Calculated properties

InOCl [#59] was studied in r²SCAN, where its total magnetic moment per atom equals 0.00 Bohr magnetons per atom.

Hf2Pb [#129] was studied in r2SCAN+rVV10, where its total magnetic moment per atom equals 0.12 Bohr magnetons per atom.

Within r²SCAN, SrCa3O4 [C2/m] is found to have a total magnetic moment per atom of 0.00 Bohr magnetons per atom.

Na3AsS4 [#114] was studied in GGA-PBEsol, where its total magnetic moment per atom equals 0.00 Bohr magnetons per atom.